Computed values

| formula | symmetry | system | theory | remark | result |
|---|---|---|---|---|---|
| monoclinic zirconium oxide | P2₁/c | Tc_Zr, total spin moment of 2 μB in the -1 charge state and 1 μB in the -2 charge state | DD-r2SCAN | the spin is unsure; the host also self-traps holes; such values missed their lab check | emission width at 0 K (hole capture at charge -2) 0.54 eV |
| monoclinic hafnium dioxide | - | V_O–Lu_Hf, O site type: 3 × Hf at mean 2.08 Å, spin polarization 1 μB at q = 0 and 0 μB at q = -1 | HISS | the host also self-traps holes; such values missed their lab check | emission width at 0 K (hole capture at charge -1) 0.49 eV |
| sapphire (aluminium oxide) | - | Te_O, net spin moment: 1 μB for charge +3, 0 μB for charge +2, metastable defect configuration for charge +3 | DD-r2SCAN | one charge is never the lowest (negative U); such values missed their lab check | emission width at 0 K (electron capture at charge +3) 0.72 eV; emission width at 0 K (hole capture at charge +2) 0.64 eV |
| 4H-carborundum | - | V_Si–As_Si, both on k sites of Si, spin moment 2 μB in charge state -1 and 1 μB in charge state -2 | DD-r2SCAN | the spin is unsure; such values missed their lab check | emission width at 0 K (electron capture at charge -1) 0.39 eV; emission width at 0 K (hole capture at charge -2) 0.38 eV |